Computed values

1. Si2GeN4 (P21/m), (010) surface, 4.5 Å film: GGA-PBE surface energy per unit area 2.5 J/m²
2. cubic iron(111) (Fm-3m), thickness t = 11.8 Å: GGA-PBEsol (remark: doubtful) surface energy per unit area 3.1 J/m²; vs experimental value: Fe (Im-3m): mean surface energy 1.95 J/m² (in ultra high vacuum or helium)
3. orthorhombic FeBiI(100) (Pmn2_1), thickness t = 3.7 Å: PET-OMat-S (machine-learned potential) surface energy per unit area 0.3 J/m²
4. monoclinic hafnium oxide(010), thickness t = 5.2 Å: PET-MAD-S 1.6 (machine-learned potential) surface energy per unit area 2.8 J/m²
5. monoclinic InScO3(001) (C2/m), thickness t = 13.1 Å: optB88-vdW (remark: doubtful: it includes the strain energy of another functional's geometry) surface energy per unit area 1.0 J/m²
6. tetragonal ordered Rb0.5K0.5Cl(110) (P4/mmm), thickness t = 19.7 Å: PBE+D3 (remark: doubtful: it includes the strain energy of another functional's geometry) surface energy per unit area 0.2 J/m²
7. tetragonal LaYV2O8(100) (I-4m2), thickness t = 3.6 Å: GGA-PBE (remark: doubtful: it includes the strain energy of another functional's geometry) surface energy per unit area 0.5 J/m²
8. AlN (F-43m), (110) surface, 9.3 Å film: GGA-PBE (remark: doubtful: it includes the strain energy of another functional's geometry) surface energy per unit area 2.3 J/m²
9. CSi2 (Imm2), (100) surface, 8.0 Å film: Tersoff (force field) surface energy per unit area 1.6 J/m²
10. rhombohedral HfZrCN(11-20) (R3m), thickness t = 4.9 Å: GGA-PBEsol surface energy per unit area 3.5 J/m²
11. ScTaGaAl (Pmm2), (110) surface, 9.4 Å film: MACE-MPA-0 (machine-learned potential) surface energy per unit area 1.4 J/m²
12. C49 titanium disilicide(001) (Cmcm), thickness t = 8.9 Å: PW91 (remark: doubtful: it includes the strain energy of another functional's geometry) surface energy per unit area 1.5 J/m²